DFT results

r²SCAN run on (11-20)-oriented rhombohedral YScPd4Sn2 surface [R-3m, No. 166], d_slab = 6.9 Å finished: workfunction = 3.80 eV
GGA-PBEsol run on PdNiSn, (010) slab, ~9 Å thick, indexed on the ordered crystal's axes, outermost Pd replaced by Ag finished: workfunction = 4.46 eV
BLYP run on (100)-oriented tetragonal YScTe surface [P4/nmm, No. 129], d_slab = 12.6 Å finished: workfunction = 3.24 eV
HSE run on (010)-oriented orthorhombic CrPdAs surface [Pnma, No. 62], d_slab = 5.7 Å finished: workfunction = 4.60 eV
r²SCAN+SOC run on Zr4InGeN2 [P-6m2], (11-20) surface, 6.5 Å film finished: workfunction = 3.36 eV
vdW-DF3-opt2 run on MoIr, (110) slab, ~10 Å slab cut parallel to {100} of the cubic parent structure, with Rh occupying the outermost Ir sites finished: workfunction = 4.73 eV
HSE run on Ta2Fe3Co [P63/mmc], (10-10) surface, 8.1 Å film finished: workfunction = 4.33 eV
r²SCAN run on (010)-oriented orthorhombic AgSbSe surface [Pnma, No. 62], d_slab = 8.6 Å finished: workfunction = 4.97 eV
r²SCAN run on (10-11)-oriented rhombohedral Zr3O2 surface [R-3c, No. 167], d_slab = 11.5 Å finished: workfunction = 2.92 eV
r²SCAN run on (100)-oriented tetragonal Nb2PdSi2 surface [P4/mbm, No. 127], d_slab = 9.6 Å finished: workfunction = 3.81 eV
HSE run on (010)-oriented monoclinic CeRuSn surface [C2/m, No. 12], d_slab = 4.8 Å finished: workfunction = 3.85 eV
MGGAC run on CaGa2Al2 [P4/nmm], (100) surface, 4.3 Å film finished: workfunction = 4.01 eV
WC run on (100)-oriented tetragonal MgPt5Ag2 surface [I4/mmm, No. 139], d_slab = 9.8 Å finished: workfunction = 4.83 eV
r²SCAN+SOC run on (100)-oriented monoclinic V7W2Mo2 surface [C2/m, No. 12], d_slab = 5.4 Å finished: workfunction = 3.52 eV
SOGGA run on MoIr8, (100) slab, thickness ≈ 8 Å, indexed as {110} in the underlying cubic cell finished: workfunction = 4.88 eV
r²SCAN run on CaAg2Ga [R-3m], (10-10) surface, 7.8 Å film finished: workfunction = 3.59 eV
r²SCAN run on (11-20)-oriented rhombohedral TiCo2Al2 surface [R3m, No. 160], d_slab = 4.1 Å (remark: doubtful) finished: workfunction = 3.97 eV
r²SCAN run on (010)-oriented orthorhombic Sc2NiAs surface [Amm2, No. 38], d_slab = 7.3 Å finished: workfunction = 3.62 eV
HSE run on (001)-oriented orthorhombic CV2 surface [Pbcn, No. 60], d_slab = 7.5 Å finished: workfunction = 3.25 eV
HSE run on Mg4ZnIn5 [P4/mmm], (101) surface, 12.6 Å film finished: workfunction = 3.77 eV
HSE run on (10-10)-oriented hexagonal ZrTaAlC surface [P63mc, No. 186], d_slab = 10.9 Å finished: workfunction = 3.97 eV
vdW-DF2 run on Ta5Mo2, (001) slab, thickness ≈ 14 Å, indexed as {310} in the underlying cubic cell finished: workfunction = 4.14 eV
r²SCAN+D3(BJ)-ATM run on HfNbSn2S8, neutral Hf-on-Sn antisite defect (site 1 of 2) in a sheet, calculated in a cell of 36 atoms finished: workfunction = 5.72 eV
GGA-PBEsol run on (110)-oriented cubic ScZrIrAg surface [F-43m, No. 216], d_slab = 4.7 Å finished: workfunction = 3.73 eV
SOGGA run on (11-20)-oriented trigonal Co3PdNi2 surface [P3m1, No. 156], d_slab = 5.1 Å finished: workfunction = 4.46 eV
GGA-PBEsol run on (110)-oriented cubic Ti2MoAu surface [Fm-3m, No. 225], d_slab = 11.1 Å finished: workfunction = 4.53 eV
HSE run on ScRuPtSn [I-4m2], (100) surface, 8.6 Å film finished: workfunction = 3.93 eV
GGA-PBEsol run on (11-20)-oriented trigonal TiNb3C2As2 surface [P3m1, No. 156], d_slab = 8.2 Å finished: workfunction = 4.09 eV
LDA run on (010)-oriented orthorhombic TiAl2 surface [Pmmn, No. 59], d_slab = 9.4 Å finished: workfunction = 3.79 eV
r²SCAN run on (101)-oriented tetragonal CrAl4 surface [I4/m, No. 87], d_slab = 12.1 Å (remark: doubtful) finished: workfunction = 4.27 eV
GGA-PBEsol run on (100)-oriented tetragonal Y2ScIn2 surface [P4/mbm, No. 127], d_slab = 15.6 Å finished: workfunction = 3.41 eV
HSE run on Nb8Sn [I4/mmm], (110) surface, 13.9 Å film finished: workfunction = 4.54 eV